Calculated properties

According to r2SCAN+rVV10, PbFCl-type barium hydride bromide has a mean atoms-in-molecules (AIM) basin volume for Ba of 26.4 Å3, a mean atoms-in-molecules (AIM) basin volume for H of 12.0 Å3 and a mean atoms-in-molecules (AIM) basin volume for Br of 36.4 Å3.
At the r2SCAN+rVV10 level, RbPdSe in C2/m shows a mean atoms-in-molecules (AIM) basin volume for Rb of 28.6 Å3, a mean atoms-in-molecules (AIM) basin volume for Pd of 23.1 Å3 and a mean atoms-in-molecules (AIM) basin volume for Se of 33.7 Å3.
According to r²SCAN, Ca2Pt4AgSi3 in P-4m2, No. 115 has a mean atoms-in-molecules (AIM) basin volume for Ca of 13.0 Å3, a mean atoms-in-molecules (AIM) basin volume for Pt of 24.7 Å3, a mean atoms-in-molecules (AIM) basin volume for Ag of 17.6 Å3 and a mean atoms-in-molecules (AIM) basin volume for Si of 13.0 Å3.
At the r²SCAN level, Sr2YBiO6 in P21/c shows a mean atoms-in-molecules (AIM) basin volume for Sr of 16.9 Å3, a mean atoms-in-molecules (AIM) basin volume for Y of 12.1 Å3, a mean atoms-in-molecules (AIM) basin volume for Bi of 12.3 Å3 and a mean atoms-in-molecules (AIM) basin volume for O of 15.1 Å3.